Simulation summary

formula	system	theory	remark	net Rh growth per cycle (400 °C) [atoms/nm²]
thermal ALD of rhodium on Rh(211) with [RhCl(PF3)2]2 as the precursor and CH3OH as the co-reactant	doses: 10 Pa for 2 s then 100 Pa for 10 s, with 5 s purges	a mean-field microkinetic model on RPBE//rev-vdW-DF2 (worse than guessing on published processes)	this model missed its lab check; every site acts as a step edge in the model; unlimited, CVD-like growth from an endless supply of gas	21